Relaxed structures from a DFT study of these cases:
- a 2-atom Ni cluster on Si(111), with one H on each top Si atom
- a single Ni adatom on Si(111), with one H on each top Si atom
- a 3-atom Ni cluster on Si(111), with one H on each top Si atom

They can include metastable forms and reference structures, such as a clean host or a free molecule. Learned potentials proposed many of the starting structures, and made any amorphous part.

A slab (H18NiSi54), relaxed in r2SCAN+rVV10 with the first 27 atoms held:
73
Lattice="11.531 0 0 -5.7655 9.9861 0 0 0 28.5" pbc="T T F"
H 1.922 1.11 2
H 5.766 1.11 2
H 9.609 1.11 2
H 0 4.438 2
H 3.844 4.438 2
H 7.687 4.438 2
H -1.922 7.767 2
H 1.922 7.767 2
H 5.766 7.767 2
Si 1.922 1.11 3.496
Si 5.766 1.11 3.496
Si 9.609 1.11 3.496
Si 0 4.438 3.496
Si 3.844 4.438 3.496
Si 7.687 4.438 3.496
Si -1.922 7.767 3.496
Si 1.922 7.767 3.496
Si 5.766 7.767 3.496
Si 0 0 4.28
Si 3.844 0 4.28
Si 7.687 0 4.28
Si -1.922 3.329 4.28
Si 1.922 3.329 4.28
Si 5.766 3.329 4.28
Si -3.844 6.657 4.28
Si 0 6.657 4.28
Si 3.844 6.657 4.28
Si 0 0.028 6.624
Si 3.858 0.008 6.621
Si 7.673 0.008 6.621
Si -1.917 3.332 6.636
Si 1.917 3.332 6.636
Si 5.766 3.312 6.621
Si -3.82 6.644 6.624
Si 3.82 6.643 6.624
Si 0 6.651 6.636
Ni 5.766 7.767 7.261
Si 0 2.22 7.442
Si 3.839 2.222 7.42
Si 7.693 2.222 7.42
Si -1.921 5.547 7.442
Si 1.921 5.547 7.442
Si 0 8.87 7.42
Si 5.766 5.486 7.461
Si -3.79 8.908 7.46
Si 3.79 8.907 7.46
Si 0 2.218 9.791
Si 3.844 2.219 9.772
Si 7.687 2.219 9.772
Si -1.923 5.548 9.791
Si 1.923 5.548 9.791
Si 5.766 5.528 9.813
Si -3.827 8.886 9.813
Si 0 8.877 9.772
Si 3.827 8.886 9.813
Si 5.766 1.109 10.532
Si 0 4.438 10.547
Si 5.766 7.767 10.535
Si 1.927 1.122 10.56
Si 9.605 1.121 10.56
Si 3.836 4.428 10.56
Si 7.696 4.428 10.56
Si -1.909 7.765 10.56
Si 1.909 7.765 10.56
H 5.766 1.109 12.027
H 0 4.438 12.043
H 5.765 7.767 12.033
H 1.935 1.154 12.055
H 9.596 1.153 12.055
H 3.812 4.405 12.055
H 7.72 4.405 12.055
H -1.877 7.756 12.055
H 1.877 7.756 12.055

A slab (H18NiSi54), relaxed in PBEsol with the first 27 atoms held:
73
Lattice="11.531 0 0 -5.7655 9.9861 0 0 0 28.5" pbc="T T F"
H 1.922 1.11 2
H 5.766 1.11 2
H 9.609 1.11 2
H 0 4.438 2
H 3.844 4.438 2
H 7.687 4.438 2
H -1.922 7.767 2
H 1.922 7.767 2
H 5.766 7.767 2
Si 1.922 1.11 3.496
Si 5.766 1.11 3.496
Si 9.609 1.11 3.496
Si 0 4.438 3.496
Si 3.844 4.438 3.496
Si 7.687 4.438 3.496
Si -1.922 7.767 3.496
Si 1.922 7.767 3.496
Si 5.766 7.767 3.496
Si 0 0 4.28
Si 3.844 0 4.28
Si 7.687 0 4.28
Si -1.922 3.329 4.28
Si 1.922 3.329 4.28
Si 5.766 3.329 4.28
Si -3.844 6.657 4.28
Si 0 6.657 4.28
Si 3.844 6.657 4.28
Si 0 0.02 6.624
Si 3.869 0.014 6.614
Si 7.662 0.014 6.614
Si -1.914 3.333 6.633
Si 1.914 3.334 6.633
Si 5.766 3.3 6.614
Si -3.827 6.647 6.624
Si 0 6.648 6.633
Si 3.827 6.648 6.624
Ni 5.765 7.767 7.347
Si 0 2.216 7.437
Si 3.834 2.225 7.415
Si 7.697 2.225 7.415
Si -1.924 5.549 7.437
Si 1.924 5.549 7.437
Si 5.765 5.474 7.447
Si -3.779 8.914 7.446
Si 0 8.865 7.415
Si 3.779 8.914 7.446
Si 0 2.219 9.783
Si 3.843 2.22 9.764
Si 7.688 2.22 9.764
Si -1.922 5.548 9.784
Si 1.922 5.548 9.784
Si 5.765 5.525 9.793
Si -3.824 8.888 9.793
Si 0 8.876 9.764
Si 3.824 8.888 9.793
Si 1.926 1.121 10.546
Si 5.765 1.11 10.518
Si 9.605 1.121 10.546
Si 0 4.438 10.537
Si 3.835 4.429 10.546
Si 7.695 4.429 10.546
Si -1.91 7.765 10.546
Si 1.91 7.765 10.546
Si 5.766 7.767 10.49
H 5.765 1.11 12.025
H 0 4.438 12.045
H 5.766 7.767 12.002
H 1.935 1.147 12.053
H 9.596 1.148 12.053
H 3.817 4.407 12.053
H 7.714 4.408 12.054
H -1.882 7.76 12.053
H 1.882 7.76 12.053

A slab (H18NiSi54), relaxed in rev-vdW-DF2 with the first 27 atoms held:
73
Lattice="11.531 0 0 -5.7655 9.9861 0 0 0 28.5" pbc="T T F"
H 1.922 1.11 2
H 5.766 1.11 2
H 9.609 1.11 2
H 0 4.438 2
H 3.844 4.438 2
H 7.687 4.438 2
H -1.922 7.767 2
H 1.922 7.767 2
H 5.766 7.767 2
Si 1.922 1.11 3.496
Si 5.766 1.11 3.496
Si 9.609 1.11 3.496
Si 0 4.438 3.496
Si 3.844 4.438 3.496
Si 7.687 4.438 3.496
Si -1.922 7.767 3.496
Si 1.922 7.767 3.496
Si 5.766 7.767 3.496
Si 0 0 4.28
Si 3.844 0 4.28
Si 7.687 0 4.28
Si -1.922 3.329 4.28
Si 1.922 3.329 4.28
Si 5.766 3.329 4.28
Si -3.844 6.657 4.28
Si 0 6.657 4.28
Si 3.844 6.657 4.28
Si 0 0.031 6.632
Si 3.862 0.011 6.628
Si 7.669 0.011 6.628
Si -1.916 3.332 6.644
Si 1.916 3.332 6.644
Si 5.766 3.308 6.628
Si -3.817 6.642 6.632
Si 3.817 6.642 6.632
Si 0 6.651 6.644
Ni 5.766 7.767 7.303
Si 3.837 2.223 7.437
Si 7.694 2.223 7.438
Si 0 8.869 7.438
Si 0 2.222 7.46
Si -1.92 5.547 7.461
Si 1.92 5.547 7.461
Si 5.765 5.48 7.476
Si -3.785 8.911 7.476
Si 3.785 8.91 7.475
Si 0 2.218 9.817
Si 3.843 2.219 9.797
Si 7.688 2.219 9.797
Si -1.923 5.548 9.817
Si 1.923 5.548 9.817
Si 5.766 5.527 9.836
Si -3.826 8.887 9.836
Si 0 8.876 9.797
Si 3.826 8.887 9.835
Si 1.927 1.121 10.592
Si 5.765 1.11 10.563
Si 9.605 1.121 10.592
Si 0 4.438 10.581
Si 3.836 4.428 10.592
Si 7.695 4.428 10.592
Si -1.909 7.765 10.592
Si 1.909 7.765 10.592
Si 5.766 7.767 10.56
H 5.765 1.11 12.069
H 1.935 1.153 12.098
H 9.596 1.153 12.098
H 0 4.438 12.087
H 3.812 4.405 12.098
H 7.719 4.405 12.098
H -1.878 7.757 12.098
H 1.878 7.757 12.098
H 5.765 7.767 12.07

A slab (H18Ni2Si54), relaxed in r2SCAN+rVV10 with the first 27 atoms held:
74
Lattice="11.531 0 0 -5.7655 9.9861 0 0 0 28.5" pbc="T T F"
H 1.922 1.11 2
H 5.766 1.11 2
H 9.609 1.11 2
H 0 4.438 2
H 3.844 4.438 2
H 7.687 4.438 2
H -1.922 7.767 2
H 1.922 7.767 2
H 5.766 7.767 2
Si 1.922 1.11 3.496
Si 5.766 1.11 3.496
Si 9.609 1.11 3.496
Si 0 4.438 3.496
Si 3.844 4.438 3.496
Si 7.687 4.438 3.496
Si -1.922 7.767 3.496
Si 1.922 7.767 3.496
Si 5.766 7.767 3.496
Si 0 0 4.28
Si 3.844 0 4.28
Si 7.687 0 4.28
Si -1.922 3.329 4.28
Si 1.922 3.329 4.28
Si 5.766 3.329 4.28
Si -3.844 6.657 4.28
Si 0 6.657 4.28
Si 3.844 6.657 4.28
Si -1.895 3.322 6.629
Si 1.929 3.316 6.625
Si 5.804 3.306 6.619
Si -3.819 6.656 6.625
Si -0.008 6.661 6.623
Si 3.857 6.658 6.625
Si -5.763 9.985 6.636
Si -1.909 9.963 6.625
Si 1.94 9.965 6.629
Si 0.022 2.217 7.434
Si 7.713 2.203 7.388
Ni 3.858 4.43 7.423
Si -1.913 5.537 7.422
Si -3.842 8.875 7.419
Si 0.014 8.873 7.422
Si 3.857 8.859 7.434
Si 3.852 2.145 7.483
Si 1.879 5.573 7.458
Si 5.831 5.579 7.487
Ni 5.487 3.504 9.059
Si 7.656 2.236 9.728
Si -0.03 2.233 9.784
Si -1.924 5.55 9.774
Si 1.917 5.551 9.816
Si -3.848 8.883 9.773
Si -0.003 8.874 9.774
Si 3.816 8.9 9.784
Si 3.783 2.152 9.851
Si 5.792 5.647 9.856
Si 5.756 1.103 10.547
Si 9.566 1.137 10.533
Si 3.849 4.439 10.547
Si 7.682 4.451 10.545
Si -1.928 7.77 10.536
Si 1.852 1.092 10.585
Si -0.012 4.445 10.561
Si 1.911 7.775 10.561
Si 5.748 7.848 10.588
H 5.854 1.145 12.039
H 9.542 1.151 12.028
H 7.694 4.342 12.037
H 3.922 4.392 12.04
H -1.925 7.768 12.031
H 1.835 1.068 12.08
H -0.04 4.428 12.056
H 1.911 7.807 12.056
H 5.76 7.875 12.083

A slab (H18Ni2Si54), relaxed in PBEsol with the first 27 atoms held:
74
Lattice="11.531 0 0 -5.7655 9.9861 0 0 0 28.5" pbc="T T F"
H 1.922 1.11 2
H 5.766 1.11 2
H 9.609 1.11 2
H 0 4.438 2
H 3.844 4.438 2
H 7.687 4.438 2
H -1.922 7.767 2
H 1.922 7.767 2
H 5.766 7.767 2
Si 1.922 1.11 3.496
Si 5.766 1.11 3.496
Si 9.609 1.11 3.496
Si 0 4.438 3.496
Si 3.844 4.438 3.496
Si 7.687 4.438 3.496
Si -1.922 7.767 3.496
Si 1.922 7.767 3.496
Si 5.766 7.767 3.496
Si 0 0 4.28
Si 3.844 0 4.28
Si 7.687 0 4.28
Si -1.922 3.329 4.28
Si 1.922 3.329 4.28
Si 5.766 3.329 4.28
Si -3.844 6.657 4.28
Si 0 6.657 4.28
Si 3.844 6.657 4.28
Si 11.528 0.002 6.633
Si -1.89 3.324 6.622
Si 1.945 3.32 6.624
Si 5.795 3.304 6.63
Si 3.865 6.639 6.628
Si -3.812 6.661 6.618
Si -0.007 6.659 6.62
Si -1.915 9.94 6.614
Si 1.943 9.957 6.621
Si 3.85 2.124 7.448
Si 0.028 2.222 7.426
Si 7.719 2.198 7.362
Si -1.913 5.536 7.415
Si 1.885 5.571 7.448
Si -3.853 8.876 7.416
Si 0.015 8.87 7.415
Si 3.857 8.851 7.427
Si 5.843 5.586 7.48
Ni 3.887 4.41 7.556
Ni 5.603 3.493 9.204
Si 7.659 2.241 9.689
Si 3.756 2.186 9.794
Si -0.042 2.251 9.773
Si -1.956 5.558 9.763
Si 1.893 5.573 9.801
Si 5.758 5.706 9.83
Si -3.852 8.906 9.768
Si -0.02 8.901 9.762
Si 3.799 8.924 9.775
Si 5.734 1.146 10.499
Si 9.554 1.159 10.527
Si -0.036 4.463 10.546
Si 3.832 4.469 10.508
Si 7.632 4.465 10.505
Si -1.94 7.781 10.522
Si 1.893 7.798 10.546
Si 1.845 1.117 10.571
Si 5.736 7.894 10.589
H 5.831 1.211 12.001
H 9.524 1.173 12.033
H 7.637 4.329 12.006
H 3.901 4.398 12.012
H -1.93 7.775 12.03
H 1.849 1.102 12.078
H -0.057 4.444 12.053
H 1.895 7.824 12.054
H 5.749 7.905 12.095

A slab (H18Ni2Si54), relaxed in rev-vdW-DF2 with the first 27 atoms held:
74
Lattice="11.531 0 0 -5.7655 9.9861 0 0 0 28.5" pbc="T T F"
H 1.922 1.11 2
H 5.766 1.11 2
H 9.609 1.11 2
H 0 4.438 2
H 3.844 4.438 2
H 7.687 4.438 2
H -1.922 7.767 2
H 1.922 7.767 2
H 5.766 7.767 2
Si 1.922 1.11 3.496
Si 5.766 1.11 3.496
Si 9.609 1.11 3.496
Si 0 4.438 3.496
Si 3.844 4.438 3.496
Si 7.687 4.438 3.496
Si -1.922 7.767 3.496
Si 1.922 7.767 3.496
Si 5.766 7.767 3.496
Si 0 0 4.28
Si 3.844 0 4.28
Si 7.687 0 4.28
Si -1.922 3.329 4.28
Si 1.922 3.329 4.28
Si 5.766 3.329 4.28
Si -3.844 6.657 4.28
Si 0 6.657 4.28
Si 3.844 6.657 4.28
Si 11.528 0.003 6.644
Si -1.9 3.321 6.637
Si 1.934 3.312 6.633
Si 5.798 3.298 6.633
Si -3.816 6.658 6.631
Si -0.01 6.656 6.632
Si 3.859 6.657 6.637
Si -1.917 9.936 6.625
Si 1.936 9.961 6.634
Si 7.711 2.196 7.401
Si -1.916 5.534 7.44
Si -3.852 8.873 7.439
Si 0.013 8.865 7.44
Si 3.853 2.118 7.471
Si 0.02 2.222 7.451
Ni 3.883 4.418 7.508
Si 1.881 5.572 7.474
Si 5.838 5.604 7.518
Si 3.853 8.862 7.453
Ni 5.623 3.58 9.183
Si 7.649 2.234 9.743
Si 3.811 2.183 9.834
Si -0.024 2.251 9.808
Si -1.951 5.548 9.799
Si 1.908 5.563 9.84
Si -3.837 8.919 9.8
Si -0.011 8.871 9.799
Si 3.804 8.932 9.811
Si 5.772 5.738 9.893
Si 1.88 1.135 10.608
Si 5.755 1.101 10.573
Si 9.566 1.169 10.571
Si -0.027 4.461 10.593
Si 3.855 4.474 10.571
Si 7.637 4.469 10.565
Si -1.939 7.77 10.569
Si 1.909 7.786 10.595
Si 5.75 7.925 10.644
H 1.873 1.113 12.114
H 5.841 1.148 12.076
H 9.539 1.181 12.076
H 7.645 4.334 12.064
H -0.051 4.441 12.1
H 3.914 4.394 12.074
H -1.934 7.767 12.075
H 1.908 7.816 12.101
H 5.759 7.95 12.149

A slab (H18Ni3Si54), relaxed in r2SCAN+rVV10 with the first 27 atoms held:
75
Lattice="11.531 0 0 -5.7655 9.9861 0 0 0 28.5" pbc="T T F"
H 1.922 1.11 2
H 5.766 1.11 2
H 9.609 1.11 2
H 0 4.438 2
H 3.844 4.438 2
H 7.687 4.438 2
H -1.922 7.767 2
H 1.922 7.767 2
H 5.766 7.767 2
Si 1.922 1.11 3.496
Si 5.766 1.11 3.496
Si 9.609 1.11 3.496
Si 0 4.438 3.496
Si 3.844 4.438 3.496
Si 7.687 4.438 3.496
Si -1.922 7.767 3.496
Si 1.922 7.767 3.496
Si 5.766 7.767 3.496
Si 0 0 4.28
Si 3.844 0 4.28
Si 7.687 0 4.28
Si -1.922 3.329 4.28
Si 1.922 3.329 4.28
Si 5.766 3.329 4.28
Si -3.844 6.657 4.28
Si 0 6.657 4.28
Si 3.844 6.657 4.28
Si 3.866 0.037 6.628
Si 7.691 0.003 6.622
Si 1.874 3.3 6.625
Si 9.594 3.323 6.628
Si 5.774 3.385 6.645
Si 3.897 6.637 6.646
Si -3.704 6.738 6.596
Si 0.044 6.657 6.628
Si 5.754 9.975 6.628
Si 5.944 5.651 7.335
Si -0.041 2.195 7.437
Si 3.803 2.247 7.443
Si 7.672 2.219 7.42
Si -1.867 5.535 7.421
Si 1.927 5.497 7.442
Si -3.827 8.929 7.421
Si 0.009 8.88 7.393
Si 3.835 8.864 7.42
Ni 4.125 4.593 8.098
Si 5.836 5.588 9.701
Si -0.022 8.864 9.726
Si -0.064 2.182 9.796
Si 3.719 2.165 9.807
Si 7.679 2.173 9.774
Ni 5.674 3.341 9.802
Si -1.975 5.527 9.768
Si 1.812 5.467 9.806
Ni 3.809 6.571 9.797
Si -3.888 8.841 9.768
Si 3.8 8.893 9.774
Si -1.943 7.754 10.509
Si 1.832 1.049 10.584
Si 5.705 1.065 10.557
Si 9.556 1.079 10.598
Si -0.097 4.39 10.583
Si 3.765 4.393 10.649
Si 7.673 4.4 10.591
Si 1.855 7.736 10.556
Si 5.725 7.773 10.59
H 5.751 0.998 12.048
H -1.919 7.767 12.005
H 1.821 7.804 12.048
H 1.838 1.051 12.079
H 9.548 1.074 12.091
H -0.091 4.395 12.078
H 3.83 4.433 12.141
H 7.742 4.427 12.082
H 5.782 7.817 12.081

A slab (H18Ni3Si54), relaxed in PBEsol with the first 27 atoms held:
75
Lattice="11.531 0 0 -5.7655 9.9861 0 0 0 28.5" pbc="T T F"
H 1.922 1.11 2
H 5.766 1.11 2
H 9.609 1.11 2
H 0 4.438 2
H 3.844 4.438 2
H 7.687 4.438 2
H -1.922 7.767 2
H 1.922 7.767 2
H 5.766 7.767 2
Si 1.922 1.11 3.496
Si 5.766 1.11 3.496
Si 9.609 1.11 3.496
Si 0 4.438 3.496
Si 3.844 4.438 3.496
Si 7.687 4.438 3.496
Si -1.922 7.767 3.496
Si 1.922 7.767 3.496
Si 5.766 7.767 3.496
Si 0 0 4.28
Si 3.844 0 4.28
Si 7.687 0 4.28
Si -1.922 3.329 4.28
Si 1.922 3.329 4.28
Si 5.766 3.329 4.28
Si -3.844 6.657 4.28
Si 0 6.657 4.28
Si 3.844 6.657 4.28
Si 3.873 0.05 6.626
Si 7.688 0 6.619
Si 1.869 3.298 6.627
Si 9.59 3.321 6.624
Si 5.778 3.398 6.644
Si 3.911 6.634 6.644
Si 0.059 6.657 6.627
Si -3.658 6.764 6.583
Si 5.75 9.973 6.624
Si 5.983 5.674 7.29
Si -0.049 2.191 7.436
Si 7.665 2.218 7.41
Si -1.85 5.531 7.421
Si -3.823 8.947 7.421
Si 0.006 8.88 7.393
Si 3.832 8.858 7.41
Si 3.795 2.251 7.46
Si 1.926 5.489 7.462
Ni 4.125 4.6 8.004
Si 5.821 5.58 9.626
Ni 5.641 3.316 9.672
Ni 3.77 6.556 9.673
Si -0.038 8.855 9.727
Si 3.675 2.135 9.814
Si -0.091 2.166 9.794
Si 7.659 2.16 9.757
Si 1.764 5.444 9.816
Si -2.011 5.516 9.764
Si -3.916 8.816 9.764
Si 3.778 8.882 9.756
Si 5.679 1.065 10.538
Si -1.964 7.743 10.5
Si 1.84 7.715 10.538
Si 1.788 1.016 10.591
Si 9.528 1.063 10.589
Si -0.148 4.369 10.592
Si 3.741 4.379 10.586
Si 7.623 4.382 10.556
Si 5.684 7.74 10.556
H 5.739 1.03 12.041
H -1.941 7.756 12.007
H 1.839 7.785 12.041
H 1.795 1.024 12.098
H 9.514 1.055 12.093
H -0.139 4.371 12.099
H 7.65 4.42 12.06
H 3.911 4.475 12.079
H 5.731 7.745 12.06

A slab (H18Ni3Si54), relaxed in rev-vdW-DF2 with the first 27 atoms held:
75
Lattice="11.531 0 0 -5.7655 9.9861 0 0 0 28.5" pbc="T T F"
H 1.922 1.11 2
H 5.766 1.11 2
H 9.609 1.11 2
H 0 4.438 2
H 3.844 4.438 2
H 7.687 4.438 2
H -1.922 7.767 2
H 1.922 7.767 2
H 5.766 7.767 2
Si 1.922 1.11 3.496
Si 5.766 1.11 3.496
Si 9.609 1.11 3.496
Si 0 4.438 3.496
Si 3.844 4.438 3.496
Si 7.687 4.438 3.496
Si -1.922 7.767 3.496
Si 1.922 7.767 3.496
Si 5.766 7.767 3.496
Si 0 0 4.28
Si 3.844 0 4.28
Si 7.687 0 4.28
Si -1.922 3.329 4.28
Si 1.922 3.329 4.28
Si 5.766 3.329 4.28
Si -3.844 6.657 4.28
Si 0 6.657 4.28
Si 3.844 6.657 4.28
Si 3.868 0.044 6.637
Si 7.689 0.001 6.631
Si 1.864 3.295 6.636
Si 9.589 3.321 6.636
Si 0.05 6.656 6.638
Si -3.676 6.754 6.596
Si 5.748 9.972 6.636
Si 5.777 3.393 6.655
Si 3.905 6.635 6.655
Si 5.974 5.668 7.337
Si 7.666 2.218 7.436
Si -1.859 5.531 7.441
Si -3.826 8.939 7.441
Si 0.006 8.88 7.412
Si 3.832 8.858 7.436
Si -0.051 2.19 7.458
Si 3.792 2.247 7.476
Si 1.921 5.489 7.477
Ni 4.124 4.6 8.065
Si 5.855 5.6 9.698
Si 3.687 2.137 9.846
Si -0.085 2.17 9.826
Si 7.664 2.167 9.795
Ni 5.643 3.345 9.804
Si -1.993 5.521 9.795
Si 1.772 5.453 9.847
Ni 3.796 6.543 9.804
Si -3.903 8.828 9.795
Si -0.033 8.857 9.753
Si 3.786 8.883 9.795
Si -1.956 7.747 10.543
Si 1.799 1.027 10.633
Si 5.688 1.058 10.592
Si 9.535 1.067 10.632
Si -0.133 4.374 10.633
Si 7.659 4.389 10.627
Si 1.839 7.726 10.592
Si 5.708 7.767 10.627
Si 3.724 4.369 10.684
H -1.932 7.761 12.05
H 1.802 1.027 12.138
H 5.746 0.999 12.094
H 9.522 1.06 12.135
H -0.131 4.376 12.139
H 7.717 4.423 12.128
H 1.817 7.805 12.094
H 5.767 7.8 12.128
H 3.839 4.435 12.184
